First-principles data

Calculations on Sn substituting for Ge in A15 Nb3Ge in Pm-3n (1 in 8) with r2SCAN yield a cell length a of 5.167 Å, a mean distance between the dopant and its 12 nearest neighbours of 2.953 Å and a relative variation of the volume per atom of 1.184 %.
Calculations on SrH4N2 in Fddd, no. 70 with r2SCAN yield a cell length a of 7.711 Å, a b of 7.713 Å and a lattice parameter c of 11.05 Å.